With r²SCAN, we obtain for hexagonal La3Co3Sb(0001) in P6_3/m (film thickness 8.5 Å) (remark: doubtful) a WF of 2.7 eV.

Calculations on orthorhombic Hf2ZrNi2Pd2As4 in Fmm2 with B1WC yield a calculated E_gap of 0.8 eV.

With HSE12s, we obtain for monoclinic ordered Sn0.5Ge0.25Si0.25(001) in P2_1/m (20.9-Å-thick slab passivated with hydrogen) an electron affinity χ of 3.9 eV.

Calculations on trigonal SrYZn2Ga2(11-20) in P-3m1 (film thickness 4.4 Å) with HISS (remark: doubtful) yield a DOS within ~0.2 eV of EF of 0.493 states/eV per atom.

Calculations on trigonal SrSn2Te3 in P-3m1 with PET-OMat-S (machine-learned potential) yield a lowest ω_opt(Γ) (< 0 if imaginary) of 33.46 cm-1.

With r2SCAN+rVV10, we obtain for orthorhombic Ta3Nb2Fe in Cmmm a DOS within ~0.4 eV of EF of 1.038 states/eV per atom, a spin polarization near the Fermi level of 7.08 % and a maximum local spin moment of 1.869 μB.

With r2SCAN+SOC, we obtain for B_P (site 2 of 2) in hexagonal ordered TaAs0.4P0.6 in P-6m2 (substituted fraction x = 1/9) a DOS within ~0.4 eV of EF of 0.350 states/eV per atom.

Calculations on orthorhombic Nb6Ta3Mo2Ti in Immm with rMS-RPBEl (remark: doubtful: it includes the strain energy of another functional's geometry) yield an E_form of 0.0 eV per atom.

Calculations on V_Sb[0] in rhombohedral Bi2Sb2Te3 in R-3m (28-atom supercell, referenced to the pure elements) with SevenNet-0 (machine-learned potential) yield a formation enthalpy of 0.3 eV.

With r²SCAN, we obtain for a neutral As vacancy (site 2 of 6) in GaAlAs2 in P3m1 (36-atom cell) (remark: doubtful: the moment doesn't fit the electron count, so bands are partly filled on this k-mesh) a cell spin magnetic moment of 0.875 μB and a maximum local spin moment of 0.110 μB.

Calculations on V_Mo[0] in hexagonal MoMnGaC in P6_3mc (32-atom supercell, referenced to the pure elements) with GGA-PBEsol yield a formation enthalpy of 2.2 eV.

With OFR2, we obtain for In substituting for Hf in La2Hf3O9 in I23 (1 in 6) a cell spin magnetic moment of 1 μB and a maximum local spin moment of 0.389 μB.

Calculations on Ir substituting for V in CaV2O5 in Pmmn (1 in 8) with r²SCAN yield a calculated largest eigenvalue gap in the neighborhood of the Fermi level of 0.537 eV and a calculated highest occupied to lowest unoccupied eigenvalue gap of 0.537 eV.

With r2SCAN+rVV10, we obtain for monoclinic Po6Bi4As2Se3 in C2/m (remark: doubtful: it includes the strain energy of another functional's geometry) an E_form of -0.2 eV per atom.

Calculations on trigonal Sc2Zr3N4(10-10) in P-3m1 (film thickness 5.6 Å) with GGA-PBEsol yield a WF of 3.4 eV.

With mBEEF, we obtain for a neutral Ca-on-Cu antisite (site 1 of 3) in Ca2Cu4GaSi3 in P-4m2 (30-atom cell) a DOS within ~0.4 eV of EF of 0.366 states/eV per atom.